Simulation summary

SnZn2Au8(001) surface (#12), 12.8 Å thick film
functional: hybrid DFT (HSE06)
remark: doubtful
DOS within ~0.2 eV of EF: 0.208 states/eV per atom

PtRh4Ta5(110) surface (#123), 6.0 Å thick film
functional: r2SCAN+D3(BJ)+SOC
DOS within ~0.2 eV of EF: 0.914 states/eV per atom

Pd2IrMg6(10-10) surface (#164), 7.9 Å thick film
functional: optB86b-vdW
remark: doubtful
DOS within ~0.2 eV of EF: 0.421 states/eV per atom

InIr2W(110) surface (#123), 12.1 Å thick film
functional: DFT (r2SCAN)
DOS within ~0.2 eV of EF: 0.539 states/eV per atom

ZrTaIr2 (P4/mmm), (110) surface, 8.4 Å film
functional: hybrid DFT (HSE06)
DOS within ~0.2 eV of EF: 0.662 states/eV per atom

InAg2Au3(001) surface (#10), 12.8 Å thick film
functional: DFT (r2SCAN)
remark: doubtful: the k-mesh, or the interpolation on it, may be too coarse
DOS within ~0.2 eV of EF: 0.272 states/eV per atom

AuTa3(110) surface (#123), 9.5 Å thick film
functional: DFT-PBEsol
remark: doubtful
DOS within ~0.2 eV of EF: 0.935 states/eV per atom

Ga3PdRh2Sc3(10-10) surface (#189), 12.4 Å thick film
functional: DFT-PBEsol
remark: doubtful
DOS within ~0.2 eV of EF: 0.710 states/eV per atom

Ir2Fe(100) surface (#12), 18.6 Å thick film
functional: DFT (r2SCAN)
remark: not the ground state
DOS within ~0.2 eV of EF: 0.922 states/eV per atom
spin polarization ratio near the Fermi energy: 4.54 %
highest spin magnetic moment among all atomic sites: 3.198 Bohr magnetons

SnAgLu, film, in (10-10) orientation,, roughly 8 Å in thickness, outermost Ag sites occupied by Cu
functional: hybrid DFT (HSE06)
DOS within ~0.2 eV of EF: 0.371 states/eV per atom

Co3Fe2, film, in (0001) orientation,, ≈8-Å-thick layer, film plane {111} in the underlying cubic frame, outermost Co exchanged for Pd
functional: N12
DOS within ~0.2 eV of EF: 0.852 states/eV per atom
spin polarization ratio near the Fermi energy: -79.91 %
highest spin magnetic moment among all atomic sites: 2.769 Bohr magnetons

Mg2Si (#189)
functional: DFT-PBEsol
DOS within ~0.2 eV of EF: 0.244 states/eV per atom